Simulation summary

Within r2SCAN+rVV10, Sn on the S site (Sn_{S}) in greenockite (cadmium sulphide) (remark: the spin is unsure; this charge state isn't settled) is found to have a m_loc(Sn), q = +1, PAW-sphere projection of 0.84 Bohr magnetons, a m_loc(Sn), q = 0, PAW-sphere projection of 0.54 Bohr magnetons and a m_loc(Sn), q = -1, PAW-sphere projection of 0.27 Bohr magnetons.